First-principles data

With HSE06, we obtain for Ti_Hf in the TiN(001)/m-HfO$_2$(010)/TiN(001) stack with 3.7 excess O per nm² (interface 1, m-HfO$_2$ side, 3.2 Å from the electrode's surface plane, site bonded to 6 O, 9.4×10¹³ /cm²) (remark: one site in one model; only its sign was checked against measurements) a Δφ$_{bn}$ (positive if EWF rises) of 0.02 eV.